Q: What does PBEsol on rescaled r2SCAN geometries give for an isolated 1.3 nm thick (0001) slab of hexagonal TaN (P-6m2) (conduction along [11-20] at 300 K, ordered array of 6.7 hydrogen adatoms per nm² on the upper face of 9 atomic layers ending in tantalum on both sides) (remark: not checked against measurements; a slightly lower magnetic state may exist; for the clean film: functionals differ widely on its moments)?
A: The ballistic conductance ratio G/G$_{clean}$ (same crystallographic direction) is 0.624.

Task: estimate the r2SCAN with semicore states result for an O atom (bonded to 2 Ga and 1 Zn at 1.82 to 2.06 Å) (the lower in coupling of 2 such) in amorphous Ga-Zn oxide (Ga:Zn = 5:1) (defect-free, quenched sample 4) (remark: such values missed their lab check; a learned potential made the glass).
Answer: C_Q(¹⁷O) -3.40 MHz

Task: estimate the HSE06 on r2SCAN geometries result for an In atom (with a share of the trapped electrons; neighbours O at 2.12, 2.23, 2.36 and 2.37 Å; nearest metal Zn at 2.66 Å; 3.88 Å from the defect) at an O vacancy with one H 6.0 Å away (charge -1; as H on metal; the missing O was bonded to 1 In and 2 Ga; the metals nearest to the vacant site are In at 2.0 Å, Zn at 2.3 Å, Ga at 2.5 Å, Ga at 3.0 Å and In at 3.1 Å) in In-Ga-Zn oxide (amorphous, 2:3:1 metal atomic ratio) (remark: such values missed their lab check, which had only other elements; a learned potential made the glass; it may ionize in a larger cell; metals trap two of the electrons, and in HSE06 such forms are almost never as stable as charge +1).
Answer: ¹¹⁵In nuclear quadrupole coupling constant (C_Q) -242 MHz and η (EFG) 0.62

Q: What does r2SCAN on HSE06 geometries give for the Ti-vacancy pair (TiGa–VGa) in β-Ga$_{2}$O$_{3}$ (charge +1, spin 1/2, on the Ga site with 4 O at a mean 1.84 Å and the Ga site with 4 O at a mean 1.84 Å, about C2 symmetry, nucleus: Ga with 4 O at 1.82 to 1.87 Å, 3.53 Å from the atom with the most spin, mean of 2 alike) (remark: the ground state is unsure; may be spin-contaminated)?
A: The ⁶⁹Ga quadrupole coupling constant is -23.0 MHz and the ∫(ρ↑ − ρ↓) dV over the atom's Voronoi cell is 0.004 electrons.

Task: estimate the PBEsol ΔSCF on r2SCAN geometries result for B on Al's site next to Hf on Al's site in wurtzite AlN (P63mc) (charge +1, atom: N with 1 B at 1.69 Å, 2 Al at 1.94 to 1.95 Å and 1 Hf at 2.05 Å, 1.7 Å from the defect) (remark: such values missed their lab check).
Answer: N 1s binding energy shift with respect to the pristine bulk 0.73 eV

Task: estimate the PBE0-D3(BJ)//ωB97X-D3(BJ) result for the gas-phase dissociative electron attachment e⁻ + Mo(CO)4(py) → Mo(CO)3(py)⁻ + CO (py: pyridine) (remark: not checked against measurements).
Answer: thermodynamic threshold (T = 0 K) 0.17 eV

Q: What does HSE06 give for S on N's site next to a vacancy of B in BN (F-43m) (charge -1, spin 1/2, about C3v symmetry, nucleus: N with 4 B at 1.55 to 1.60 Å, 4.81 Å from the atom with the most spin, mean of 3 alike)?
A: The spin-up minus spin-down p occupation in the atom's PAW sphere is 0.009 electrons.

Task: estimate the harmonic transition-state theory on optB88-vdW//rev-vdW-DF2 result for the Rh(111) surface step H$_{2}$O(a) → OH(a) + H(a) (1.9 MeCp/nm² preadsorbed) (cell cross-section 1.57 nm^2) (remark: the same calculation in rev-vdW-DF2 missed its lab check on clean surfaces' barriers).
Answer: 200 °C forward rate constant, log10(k/s⁻¹) 4.8, 300 °C forward rate constant, log10(k/s⁻¹) 6.0, 400 °C forward rate constant, log10(k/s⁻¹) 6.8, 300 °C reverse rate constant per site at unit coverages, log10(k/s⁻¹) 6.7 and log10 γ (reaction probability per gas-phase collision with the surface, no blocking by the layer, 300 °C) -4.3